Computed values

With r²SCAN, we obtain for tetragonal Y₃Ge₂ (P4/mbm) an ωp of 2.32 eV, a Fermi velocity vF (rms) of 3.02 ×10⁵ m/s, a resistivity–mean free path product (ρλ) of 30.0 ×10⁻¹⁶ Ω m², a plasma frequency along the direction where it is lowest of 1.74 eV, a Drude plasma energy (maximum over directions) of 2.56 eV and a figure of merit ρλ along the optimal transport axis of 25.5 ×10⁻¹⁶ Ω m².

Calculations on orthorhombic TlNpTaO₆ (Imma) with r2SCAN+U yield a Tl 6s PDOS per atom integrated over occupied states of 1.9, a centre of gravity of the occupied Tl 6s states with respect to the top of the valence band of -3.16 eV, a Tl 6p PDOS per atom integrated over occupied states of 0.3, a centre of gravity of the occupied Tl 6p states with respect to the top of the valence band of -2.59 eV, a Np 6d PDOS per atom integrated over occupied states of 1.6 and a centre of gravity of the occupied Np 6d states with respect to the top of the valence band of -3.37 eV.

Calculations on triclinic ZnCr₂F₁₂ (P-1) with r2SCAN+U+rVV10 yield an average net Bader charge per Zn atom of 1.58 e, an average net Bader charge per Cr atom of 2.49 e and an average net Bader charge per F atom of -0.55 e.

Calculations on cubic MgRu₂Si (Fm-3m) with r²SCAN yield a shortest Mg–Ru distance of 2.58 Å and a shortest Ru–Si distance of 2.58 Å.